Calculated properties

r²SCAN+U predicts that Sr12Mn6O23 (P-1, no. 2) has a shear modulus of 77 GPa and a Young's modulus of 191 GPa. r²SCAN predicts that SrCa2Y6O12 (P-6, no. 174) has a shear modulus of 66 GPa and a Young's modulus of 168 GPa. r²SCAN gives PaCu4Al2 (I4/mmm, no. 139) a shear modulus of 65 GPa and a Young's modulus of 170 GPa. r²SCAN gives TaRu7 (P-6m2) a shear modulus of 165 GPa and a Young's modulus of 422 GPa. PBEsol predicts that TiV3 (P4/nmm, no. 129) has a shear modulus of 26 GPa and a Young's modulus of 74 GPa. r²SCAN predicts that MnNiSn (F-43m, no. 216) has a shear modulus of 44 GPa and a Young's modulus of 116 GPa. r²SCAN predicts that lithium borocarbide (P63/mmc, no. 194) has a shear modulus of 140 GPa and a Young's modulus of 324 GPa. r²SCAN+rVV10 gives Sr5Bi3 (P63/mcm, no. 193) a shear modulus of 22 GPa and a Young's modulus of 53 GPa. r²SCAN predicts that Sc4SeS2 (R-3m, no. 166) has a shear modulus of 47 GPa and a Young's modulus of 119 GPa. When Ni3Si (Pm-3m) is measured, the Young's modulus is 139.3 GPa. r²SCAN predicts that beta1-trinickel silicide has a shear modulus of 117 GPa and a Young's modulus of 302 GPa. r²SCAN predicts that NpBi3 (I4/mmm) has a shear modulus of 16 GPa and a Young's modulus of 43 GPa. r²SCAN gives NbSi (Pnma) a shear modulus of 103 GPa and a Young's modulus of 262 GPa.